Calculated properties

Within PBEsol ΔSCF on HSE06 geometries, a C atom (bonded to 1 H at 1.09 Å and 3 Si at 1.99 to 2.02 Å; 2.9 Å from the defect's centre; 0.9 Å into the amorphous SiO2 from the interface at the Si face (0001) of 4H-SiC) at interstitial H (charge -1; 0.7 Å into the amorphous SiO2 from the interface at the Si face (0001) of 4H-SiC) in a stack of SiO2/4H-SiC structure (polar faces) after nitridation (remark: atoms' shifts narrowly missed their lab check; one small model of the interface) is found to have a core-level C 1s binding-energy shift (relative to the same atom without the defect) of -1.09 eV, an initial-state part of the C 1s shift (relative to the same atom without the defect) of -1.26 eV and a final-state (screening) part of the C 1s shift (relative to the same atom without the defect) of 0.17 eV.
Within r2SCAN ΔSCF on r2SCAN+rVV10 geometries, a C atom (in C4H10N; bonded to 3 H and C; C-C 1.51 Å) of reacted Hf(NEt2)4 (split into C12H30HfN3 (on O) and C4H10N (on Mo)) on Mo(110) with half a monolayer of O adsorbed at three-fold hollows in a (2×1) pattern (θ = 0.55 nm⁻²) (remark: not checked against measurements; other products may be lower) is found to have a core-level C 1s binding-energy shift (relative to C bonded to 3 H and C in gaseous Hf(NEt2)4, after adding the adsorbate-free surface's work function) of -0.42 eV, an initial-state part of the C 1s shift (relative to C bonded to 3 H and C in gaseous Hf(NEt2)4, after adding the adsorbate-free surface's work function) of 1.85 eV and a final-state (screening) part of the C 1s shift (relative to C bonded to 3 H and C in gaseous Hf(NEt2)4, after adding the adsorbate-free surface's work function) of -2.27 eV.
Within PBEsol ΔSCF on r2SCAN+rVV10 geometries, a C atom (bonded to 3 H and Ga, and to Zr of the surface) of intact adsorbed GaMe3 on clean (-111) face of ZrO2 in the monoclinic phase (θ = 0.75 nm⁻²) (remark: not checked against measurements) is found to have a core-level C 1s binding-energy shift (relative to C bonded to 3 H and Ga in gaseous GaMe3) of -1.06 eV.
Within RPBE ΔSCF on r2SCAN+rVV10 geometries, a C atom (in C4H9S; bonded to 2 H and 2 C; one of 2 alike) of reacted BuSH (split into C4H9S (on W) and H (on W)) on bare W(110) (coverage 0.88 per nm²) (remark: not checked against measurements; other products may be lower) is found to have a core-level C 1s binding-energy shift (relative to C bonded to 2 H and 2 C in gaseous BuSH, the higher in binding energy of 2 such, after adding the adsorbate-free surface's work function) of -1.12 eV.
Within HSE06 ΔSCF on r2SCAN geometries, C on O's site next to Ti on Hf's site in monoclinic HfO2 (P21/c) (charge +2, on the O site with 3 Hf at 2.04 to 2.14 Å, atom: C with 2 O at 1.48 to 1.50 Å, 1 Ti at 1.98 Å and 2 Hf at 2.40 to 2.76 Å, part of the defect) (remark: such values missed their lab check) is found to have a core-level C 1s binding-energy shift (relative to interstitial C at charge +4) of -6.14 eV.
A C atom (bonded to H and 2 C, and to Ga of the surface) of intact adsorbed acetylacetone (enol) on bare β-Ga2O3 (010) surface (θ = 0.73 nm⁻²) was studied in r2SCAN ΔSCF on r2SCAN+rVV10 geometries (remark: not checked against measurements; the surface is metastable, as it has a lower form; at best metastable, as a reacted form is lower; a bond of the surface opens), where its core-level C 1s binding-energy shift (relative to C bonded to H and 2 C in gaseous Hacac) equals -0.18 eV, its initial-state part of the C 1s shift (relative to C bonded to H and 2 C in gaseous Hacac) equals 1.27 eV and its final-state (screening) part of the C 1s shift (relative to C bonded to H and 2 C in gaseous Hacac) equals -1.45 eV.
Within HSE06 ΔSCF on r2SCAN+rVV10 geometries, a C atom (in C9H21O3Ti; bonded to 3 H and C; one of 6 alike) of the adsorbed product of the step O-H* + Ti(OiPr)4 → O-Ti(OiPr)3* + iPrOH on chlorinated α-Al2O3(0001), with 5.1 terminal Cl and 5.1 bridging OH per nm² (coverage 0.73 per nm²) (remark: not checked against measurements; the product may have lower forms) is found to have a core-level C 1s binding-energy shift (relative to C bonded to 3 H and C in gaseous Ti(OiPr)4) of 1.05 eV.
A C atom (bonded to H and 2 C, and to Ta of the surface; C-C 1.39 to 1.52 Å, C-surface Ta 2.47 Å) of intact adsorbed Ru(EtCp)2 on bare cubic TaN(100), distorted (coverage 0.65 per nm²) was studied in r2SCAN ΔSCF on r2SCAN+rVV10 geometries (remark: not checked against measurements; the thin slab distorts; the surface is metastable, as it has a lower form; a lower magnetic state wasn't used; partly dissociated, with a bond stretched by over 18%; the slab is probably too thin, so it may be 0.4 eV off; a bond of the surface opens), where its core-level C 1s binding-energy shift (relative to C bonded to H, 2 C and Ru in gaseous Ru(EtCp)2, 1.43, 1.43 and 2.18 Å from its heavy neighbours, after adding the adsorbate-free surface's work function) equals -2.50 eV, its initial-state part of the C 1s shift (relative to C bonded to H, 2 C and Ru in gaseous Ru(EtCp)2, 1.43, 1.43 and 2.18 Å from its heavy neighbours, after adding the adsorbate-free surface's work function) equals -0.31 eV and its final-state (screening) part of the C 1s shift (relative to C bonded to H, 2 C and Ru in gaseous Ru(EtCp)2, 1.43, 1.43 and 2.18 Å from its heavy neighbours, after adding the adsorbate-free surface's work function) equals -2.19 eV.
Within PBEsol ΔSCF on r2SCAN geometries, Cl_C-O_i in 4H-silicon carbide (P6_3mc, No. 186) (4H polytype, charge +3, on the C site with 4 Si at 1.88 to 1.90 Å, atom: C with 1 O at 1.43 Å and 3 Si at 1.81 to 1.88 Å, 1.4 Å from the defect) (remark: such values missed their lab check) is found to have a core-level C 1s binding-energy shift (relative to the same site in the perfect crystal) of 2.30 eV and a core-level C 1s binding-energy shift (relative to the mean over C's sites in the perfect crystal) of 2.27 eV.